With r²SCAN, we obtain for Ta8MnMo (P-1) (at 10 GPa) a longest Mn–X distance (X = first-shell neighbor) of 2.682 Å and a volumetric change of -4.263 %.